Calculated properties

We ran LDA on intermetallic BaIn2 (space group Fd-3m) and found that its density of states within about 0.2 eV of the Fermi level is 0.644 states/eV per atom.